Simulation summary

DFT (PBEsol) gives CoNiAgCu (#25) (ε_[001] = -0.5%, uniaxial) an orbital magnetic moment of the most magnetic element of 0.121 μB, a strain energy Es of 0.194 meV/atom and a uniaxial stress (+ tensile, − compressive) of -0.820 GPa.
MS0 gives B2 USb a heat of formation of 0.0 eV/atom. Measurements on USb (Fm-3m) find a formation enthalpy of -138.5 kJ/mol (298.15 K, direct reaction calorimetry).
r2SCAN meta-GGA predicts that NbSi₅C₆ (#115) has a DOS near EF (about ±0.4 eV) of 0.244 states/eV per atom, a Voigt–Reuss–Hill shear modulus of 128.0 GPa, a Young's modulus E in the Hill approximation of 320.9 GPa, a second-order elastic constant C11 of 459.9 GPa, a second-order elastic constant C12 of 34.79 GPa and a second-order elastic constant C13 of 147.6 GPa.
TASK predicts that YAl₆BN₈ (#156) (remark: doubtful) has a CBM effective mass of 2.36 m_e.
HSE06+D3 predicts that CS₂ (#62) (external pressure of 1 GPa) has a calculated bandgap energy of 3.8 eV.
DFT (PBEsol) gives MgTaAu6 (P4/mmm) a ρ of 16.76 g/cm3, a mean nearest-neighbour distance of 2.876 Å, a length of lattice vector a of 4.082 Å, a c-axis lattice parameter of 8.248 Å and an average Au-site bond length (12 nearest neighbors) of 2.896 Å.
r2SCAN meta-GGA gives Pd₂Cu₂Ag₃ (#8) (+3% biaxial strain in (010), no Poisson relaxation) a DOS near EF (about ±0.2 eV) of 0.294 states/eV per atom, a strain energy Es of 20.49 meV/atom and an average in-plane stress (tensile positive) of 6.874 GPa.
HSE06 hybrid DFT gives Cd₂GeS₄ (#121) a calculated direct band gap of 3.172 eV and an orientationally averaged effective hole mass (harmonic average) of 0.856 m_e.